{"formula": "Nb₇Ni", "sg": "I4/mmm", "xc": "r2SCAN meta-GGA", "electronic density of states near the Fermi level (within about 0.2 eV) [states/eV per atom]": 0.828}
{"formula": "indium monobismuthide (InBi)", "sg": "P4/nmm", "xc": "DFT (PBEsol)", "remark": "doubtful: it relaxed to a cell whose proportions differ from the given one's by over 8%", "electronic density of states near the Fermi level (within about 0.2 eV) [states/eV per atom]": 0.286, "mean magnitude of the group velocity on the Fermi surface [10⁵ m/s]": 6.658}
{"formula": "arsenic(II) sulfide (AsS)", "sg": "F4̄3m", "xc": "PBEsol+D3(BJ)", "electronic density of states near the Fermi level (within about 0.2 eV) [states/eV per atom]": 0.608, "mean magnitude of the group velocity on the Fermi surface [10⁵ m/s]": 7.170}
{"formula": "Fe2CoPt2Ni3", "sg": "Pmmm", "case": "-2.25% uniaxial strain along [100]", "xc": "DFT (PBEsol)", "electronic density of states near the Fermi level (within about 0.2 eV) [states/eV per atom]": 0.691, "spin polarization ratio near the Fermi energy [%]": -42.27, "max. atomic spin moment ms [Bohr magnetons]": 2.907, "strain energy Es [meV atom⁻¹]": 3.853, "stress along the uniaxial loading direction (positive for tension) [GPa]": -4.183}
{"formula": "tungsten tetraboride (WB₄)", "sg": "Immm", "case": "under +1.12% shear between [100] and [010]", "xc": "r2SCAN meta-GGA", "electronic density of states near the Fermi level (within about 0.2 eV) [states/eV per atom]": 0.077, "strain energy Es [meV atom⁻¹]": 1.041, "τ [GPa]": 3.489}
{"formula": "Zr₂NbB₆", "sg": "R3̄m", "case": "in the unit cell of NbW₂B₆", "xc": "LAK", "electronic density of states near the Fermi level (within about 0.2 eV) [states/eV per atom]": 0.184}
{"formula": "Sr2NiCuP2", "sg": "P-6m2", "xc": "DFT (PBEsol)", "electronic density of states near the Fermi level (within about 0.2 eV) [states/eV per atom]": 0.386, "VRH shear modulus G [GPa]": 48.01, "Young's modulus (Voigt–Reuss–Hill average) [GPa]": 120.2, "single-crystal elastic constant C11 [GPa]": 168.1, "single-crystal elastic constant C12 [GPa]": 62.91, "single-crystal elastic constant C13 [GPa]": 40.30}
{"formula": "Hf₂VSn", "sg": "P4/mmm", "xc": "DFT (PBEsol)", "electronic density of states near the Fermi level (within about 0.2 eV) [states/eV per atom]": 0.882, "mean magnitude of the group velocity on the Fermi surface [10⁵ m/s]": 2.901}
{"formula": "Cu7PtIn", "sg": "Imm2", "xc": "BLYP", "electronic density of states near the Fermi level (within about 0.2 eV) [states/eV per atom]": 0.320}
{"formula": "Fe₃Co₄Sn₂", "sg": "P3̄m1", "xc": "optB86b-vdW", "electronic density of states near the Fermi level (within about 0.2 eV) [states/eV per atom]": 0.888, "spin polarization ratio near the Fermi energy [%]": -54.18, "max. atomic spin moment ms [Bohr magnetons]": 2.819}
{"formula": "TaNb2WC4", "sg": "R3m", "case": "on the lattice of ZrNb2WC4", "xc": "HSE06 hybrid DFT", "electronic density of states near the Fermi level (within about 0.2 eV) [states/eV per atom]": 0.293}
{"formula": "tetramanganese nitride (Mn₄N)", "sg": "Pm3̄m", "case": "under uniaxial strain of +1.6% in the [111] direction", "xc": "DFT (PBEsol)", "remark": "doubtful", "electronic density of states near the Fermi level (within about 0.2 eV) [states/eV per atom]": 0.972, "spin polarization ratio near the Fermi energy [%]": 58.72, "max. atomic spin moment ms [Bohr magnetons]": 3.084, "strain energy Es [meV atom⁻¹]": 2.762, "stress along the uniaxial loading direction (positive for tension) [GPa]": 5.421, "measured": "unstrained Mn4N (antiperovskite, Pm-3m): ordered moment 3.53 μB (powder, for Mn, 300 K, corner site Mn(I), neutron diffraction)"}
{"formula": "Pb₄HgTe₅", "sg": "I4/mmm", "case": "+1% biaxial strain parallel to (001)", "xc": "r2SCAN meta-GGA", "remark": "doubtful: the average over energy may be far from the value at the Fermi level itself, and can even change the other way", "electronic density of states near the Fermi level (within about 0.2 eV) [states/eV per atom]": 0.151}
{"formula": "LaPdIn₂Si", "sg": "I4mm", "xc": "r2SCAN meta-GGA", "electronic density of states near the Fermi level (within about 0.2 eV) [states/eV per atom]": 0.282}
{"formula": "SiGe", "sg": "I4̄m2", "xc": "DFT (PBEsol)", "electronic density of states near the Fermi level (within about 0.2 eV) [states/eV per atom]": 0.356, "mean magnitude of the group velocity on the Fermi surface [10⁵ m/s]": 13.30}
{"formula": "Nb₂Co₃NiSi₄", "sg": "P4̄m2", "xc": "PBEsol+SOC", "electronic density of states near the Fermi level (within about 0.2 eV) [states/eV per atom]": 0.571, "max. atomic spin moment ms [Bohr magnetons]": 0.294, "max. abs. orbital moment on a single atom [Bohr magnetons]": 0.018}
{"formula": "Ga₂Se₂Te", "sg": "R3m", "xc": "r2SCAN meta-GGA", "electronic density of states near the Fermi level (within about 0.2 eV) [states/eV per atom]": 0.252}
{"formula": "V₃Te₂Se₄", "sg": "Cm", "case": "under uniaxial strain of +2% in the [010] direction", "xc": "optB88-vdW", "electronic density of states near the Fermi level (within about 0.2 eV) [states/eV per atom]": 0.559}
{"formula": "Ge3Bi4", "sg": "P-43m", "case": "at 2 GPa", "xc": "r2SCAN meta-GGA", "electronic density of states near the Fermi level (within about 0.2 eV) [states/eV per atom]": 0.115}
{"formula": "MgIrRhAl", "sg": "F4̄3m", "case": "+2% biaxial strain parallel to (001)", "xc": "HSE06 hybrid DFT", "electronic density of states near the Fermi level (within about 0.2 eV) [states/eV per atom]": 0.210, "mean magnitude of the group velocity on the Fermi surface [10⁵ m/s]": 11.44}
{"formula": "chromium tritelluride (CrTe₃)", "sg": "P2₁/m", "xc": "HSE06 hybrid DFT", "electronic density of states near the Fermi level (within about 0.2 eV) [states/eV per atom]": 0.323, "spin polarization ratio near the Fermi energy [%]": 8.23, "max. atomic spin moment ms [Bohr magnetons]": 3.137}
{"formula": "Fe₆PtPd", "sg": "Fm3̄m", "xc": "PBEsol+SOC", "electronic density of states near the Fermi level (within about 0.2 eV) [states/eV per atom]": 1.073, "max. atomic spin moment ms [Bohr magnetons]": 2.612, "max. abs. orbital moment on a single atom [Bohr magnetons]": 0.072}
{"formula": "In₆Ga₂N", "sg": "Fm3̄m", "case": "in the unit cell of Sc₆Ga₂N", "xc": "HSE06 hybrid DFT", "remark": "doubtful", "electronic density of states near the Fermi level (within about 0.2 eV) [states/eV per atom]": 0.230}
{"formula": "HfMnCoPt", "sg": "Pmmm", "xc": "WC", "electronic density of states near the Fermi level (within about 0.2 eV) [states/eV per atom]": 0.625, "mean magnitude of the group velocity on the Fermi surface [10⁵ m/s]": 3.648, "spin polarization ratio near the Fermi energy [%]": -63.55, "max. atomic spin moment ms [Bohr magnetons]": 3.082}